First-principles data

| compound | case | method | remark | result |
|---|---|---|---|---|
| antiparallel bilayer of GaSe-type InS on ZrSe2 sliding from AbC AccA to AbC BaaB stacking | site letters run upward, cations lowercase and anions uppercase, layers constrained to equal in-plane lattice constants | LDA | not checked against measurements | lattice constant 3.757 Å; change in the electrostatic potential step (vacuum above minus below) -82.4 mV; switchable 2D polarization (half the magnitude of the change in the vertical dipole per area) 0.365 pC/m; sliding barrier (out of AbC AccA stacking) 26.62 meV per unit cell; sliding barrier per area (out of AbC AccA stacking) 2.178 meV/Å²; sliding barrier (out of AbC BaaB stacking) 5.98 meV per unit cell |
| bilayer of GaSe-type GaInS2 (S-In-Ga-S from the bottom) on SnS2 sliding from AbC AccA to AbC BaaB stacking | site letters run upward, cations lowercase and anions uppercase, layers constrained to equal in-plane lattice constants | optB86b-vdW | not checked against measurements | lattice constant 3.696 Å; change in the electrostatic potential step (vacuum above minus below) -44.1 mV; switchable 2D polarization (half the magnitude of the change in the vertical dipole per area) 0.195 pC/m; peak interlayer shear stress (out of AbC AccA stacking) 353 MPa |